ScMn₂SiC [Cmcm, No. 63]
functional: r2SCAN meta-GGA
worst-axis ρ_0λ: 26.7 ×10⁻¹⁶ Ω m²
transport spin polarisation: 28 %

Sc5Rh6Sn [Cmmm]
functional: r2SCAN meta-GGA
worst-axis ρ_0λ: 29.7 ×10⁻¹⁶ Ω m²